Simulation summary

crystal, space group, functional, result
U₂BaS₅, "P2₁/c, monoclinic", r2SCAN meta-GGA, nearest neighbours (U–S) 2.70 Å; nearest neighbours (Ba–S) 3.11 Å
C₁₂H₃₄N₂Nd₂O₂₆P₄, "P-1, triclinic", r2SCAN+rVV10, "electrons per atom (filled shells, N 2p) 3.1; band centre from the valence band top (filled shells, N 2p) -6.49 eV; electrons per atom (filled shells, H 1s) 0.5; band centre from the valence band top (filled shells, H 1s) -5.67 eV; electrons per atom (filled shells, Nd 5d) 1.1; band centre from the valence band top (filled shells, Nd 5d) -3.71 eV"